[optB88-vdW//r2SCAN+rVV10] bare Ru(0001) slab, reaction MoO2Cl2 → MoO2Cl* + Cl* at a full inhibitor layer of ethanol (bound by EtOH → C2H5O* + ½ H2; 5.7 per nm²), simulation cell cross-section 1.57 nm² (remark: not checked against measurements; the inhibitors move aside, over an unknown barrier): reaction energy from the separated reactants to the adsorbed products = -1.73 eV
[rev-vdW-DF2] the reaction Mo(CO)5* → Mo(CO)4* + CO* on Mo(321) (remark: this method puts whole depositions too far uphill): reaction energy at infinite separation of the adsorbed species = -1.05 eV
[ωB97M-V//r2SCAN+rVV10] amorphous SiO₂ film surface with an areal OH density of 4.1/nm², reaction O-H* + Ru(tmm)(CO)3 → O-Ru(CO)3(tmm·H)* (Ru(tmm)(CO)3 = tricarbonyl(trimethylenemethane)ruthenium) at a full inhibitor layer of benzotriazole (bound by benzotriazole + OH* → C6H4N3* + H2O; 2.1 per nm²), less one molecule per cell,, simulation cell cross-section 1.45 nm² (remark: not checked against measurements; one patch of a glass that a learned potential made; the reference layer relaxed to a lower form; the slab has a lower form): reaction energy from the separated reactants to the adsorbed products = -0.92 eV